DFT results

Q: What does harmonic transition-state theory on r²SCAN+rVV10//rev-vdW-DF2 give for loss of the cyclic CCHCHCHCH ligand from adsorbed Ru(cyclo-CCHCHCHCH) to the Ru(10-15) surface, leaving Ru* (remark: the same calculation in rev-vdW-DF2 missed its lab check on barriers)?
A: The log10(k_f/s⁻¹) at 200 °C is 2.7, the log10(k_f/s⁻¹) at 300 °C is 4.5, the log10(k_f/s⁻¹) at 400 °C is 5.7 and the 300 °C reverse rate constant per site at unit coverages, log10(k/s⁻¹) is 3.0.

Task: estimate the harmonic transition-state theory on r²SCAN+rVV10//rev-vdW-DF2 result for the reaction cyclo[CCH(O)CH2CH2CCHCH2CH]* + O* → cyclo[CCH(O)CH2CH2CCHCHCH]* + OH* on Rh(211) (remark: the same calculation in rev-vdW-DF2 missed its lab check on barriers; the slab's lower magnetic state isn't used).
Answer: lg(k_f/s⁻¹) at 200 °C, site-normalised, unit coverages -1.5, lg(k_f/s⁻¹) at 300 °C, site-normalised, unit coverages 1.0, lg(k_f/s⁻¹) at 400 °C, site-normalised, unit coverages 2.8 and 300 °C reverse rate constant per site at unit coverages, log10(k/s⁻¹) -7.1

Task: estimate the harmonic transition-state theory on rev-vdW-DF2 result for the reaction NBN* → BN* + N* on Ir(111) (remark: this method missed its lab check on barriers).
Answer: log10(k_f/s⁻¹) at 200 °C 3.3, log10(k_f/s⁻¹) at 300 °C 4.9, log10(k_f/s⁻¹) at 400 °C 6.1 and 300 °C reverse rate constant per site at unit coverages, log10(k/s⁻¹) 0.7

Task: estimate the harmonic transition-state theory on optB88-vdW//rev-vdW-DF2 result for the reaction Mo(acac)* → Mo(CH3C(O)CC(CH3)O)* + H* on Mo(110) (acac: acetylacetonate) (remark: the same calculation in rev-vdW-DF2 missed its lab check on barriers).
Answer: log10(k_f/s⁻¹) at 200 °C 8.0, log10(k_f/s⁻¹) at 300 °C 8.9, log10(k_f/s⁻¹) at 400 °C 9.6 and 300 °C reverse rate constant per site at unit coverages, log10(k/s⁻¹) 4.4

Task: estimate the harmonic transition-state theory on RPBE//rev-vdW-DF2 result for Mo(HCl)(NH2)Cl3* → Mo(NH2)Cl3* + HCl* on the Mo/N-terminated β-Mo2N(001) surface.
Answer: log10(k_f/s⁻¹) at 200 °C 13.0, log10(k_f/s⁻¹) at 300 °C 13.1, log10(k_f/s⁻¹) at 400 °C 13.0 and 300 °C reverse rate constant per site at unit coverages, log10(k/s⁻¹) 12.6

Task: estimate the harmonic transition-state theory on optB88-vdW//rev-vdW-DF2 result for the elementary step CH2NH* + * → CH2N* + H* on Al3Ti(110) with Al termination (remark: the same calculation in rev-vdW-DF2 missed its lab check on barriers).
Answer: log10(k_f/s⁻¹) at 200 °C 6.4, log10(k_f/s⁻¹) at 300 °C 7.6, log10(k_f/s⁻¹) at 400 °C 8.5, 300 °C reverse rate constant per site at unit coverages, log10(k/s⁻¹) 2.8 and log10 γ at 300 °C, γ = reaction probability per gas-surface collision 0.0

Task: estimate the harmonic transition-state theory on RPBE//rev-vdW-DF2 result for cleavage of oxygen from surface-bound HCO, with CH and O both staying adsorbed, on θ-CuAl2(001) terminated by aluminum.
Answer: log10(k_f/s⁻¹) at 200 °C 6.3, log10(k_f/s⁻¹) at 300 °C 7.5, log10(k_f/s⁻¹) at 400 °C 8.4 and 300 °C reverse rate constant per site at unit coverages, log10(k/s⁻¹) -9.2

Task: estimate the harmonic transition-state theory on RPBE//rev-vdW-DF2 result for NO* → N* + O* on Si-terminated tetragonal MoSi2(112) (remark: the surface itself rearranges).
Answer: log10(k_f/s⁻¹) at 200 °C 11.8, log10(k_f/s⁻¹) at 300 °C 12.1, log10(k_f/s⁻¹) at 400 °C 12.3 and 300 °C reverse rate constant per site at unit coverages, log10(k/s⁻¹) -10.0

Task: estimate the harmonic transition-state theory on optB88-vdW//rev-vdW-DF2 result for *HN(CH3)2 → *N(CH3)2 + *H on the Al/Co-terminated CoAl(110) facet (remark: the same calculation in rev-vdW-DF2 missed its lab check on barriers).
Answer: log10(k_f/s⁻¹) at 200 °C 4.5, log10(k_f/s⁻¹) at 300 °C 6.0, log10(k_f/s⁻¹) at 400 °C 7.1, 300 °C reverse rate constant per site at unit coverages, log10(k/s⁻¹) 2.0 and log10 γ at 300 °C, γ = reaction probability per gas-surface collision -2.3